1. In3S6Sc (space group No. 141): r2SCAN+rVV10 with the gap of HSE06, with independent particles largest principal refractive index at 1550 nm 2.55
2. HgZnS2 (space group R3m): r2SCAN with the gap of HSE06, with independent particles largest principal refractive index at 1550 nm 2.65
3. ScInTe3 (space group R3m): r2SCAN with the gap of HSE06, with independent particles largest principal refractive index at 1550 nm 3.18
4. GaTe (space group No. 160): r2SCAN with the gap of HSE06, with independent particles largest principal refractive index at 1550 nm 3.13